Computed values

formula & space group & method & mean electron effective mass [m_e] \\
\hline
PbTa$_3$(PO$_4$)$_6$ & No. 146 & r²SCAN & 6.40 \\
InBrF & No. 12 & r²SCAN+rVV10 & 0.68 \\